First-principles data

compound; space group; case; method; remark; CBM effective mass [m_e]
Al6P3AsSb2; Pm; -; DFT (PBEsol); doubtful; 0.34
MgZn5Se6; P3m1; -; DFT-LDA; -; 0.11
Mg2Zn3O5; R-3m; -; DFT-LDA; -; 0.29
K2ClBr; R-3m; +1% biaxial (0001) strain at constant perpendicular cell length; DFT (PBEsol); -; 0.40
ScGa2AlS6; R3; -; DFT (r2SCAN); -; 0.41
Sn4S7Se; R3m; +2.4% biaxial strain in the (0001) plane; PW91; -; 0.36
ZnSiO3; Ibam; under uniaxial strain of +1% in the [010] direction, other dimensions fixed; DFT-LDA; -; 0.45
La2ScGaO6; Fm-3m; -; DFT (r2SCAN); -; 0.64
orthorhombic MgSiN2; Pna21; -; DFT (PBEsol); -; 0.35
InAl3O6; R-3; R-3 order with 50% unlike pairs; DFT (PBE); -; 0.35
Sn2SbNbO6; Amm2; -; LDA+U; -; 0.41
HfZrTi2O8; Imm2; -; DFT (PBE); -; 1.28
Ga2AlP2As; P3m1; -; DFT (r2SCAN); -; 0.37
In2Ga3Al3N8; Pm; -0.5% (100) biaxial strain; DFT-LDA; -; 0.20
Sr2HfTiO6; P4/mmm; -; GLLB-SC; -; 0.89
SnGeSi4N8; R3m; -; rSCAN; -; 0.30
RbMgBi; P4/nmm; -; revTPSS; -; 0.07
GaAlO3; Pmn21; -0.5% biaxial strain in the (001) plane; DFT (PBEsol); -; 0.39
GeSi5N8; Pm; +1% uniaxial strain along [010]; DFT (PBEsol); -; 0.48
ScHf2TaO8; I-4; +3% (001) biaxial strain; DFT (PBEsol); -; 1.73
Ga2TeSe; Cm; -; optB88-vdW; -; 0.08
Si8CGe7; C2; -0.75% (001) biaxial strain; AM05; doubtful: the gap is so narrow that the bands may be inverted; 0.28
CdZnTe2; P3m1; -; DFT (PBE); -; 0.06
GaS; -; 2D sheet; DFT (PBEsol); -; 0.51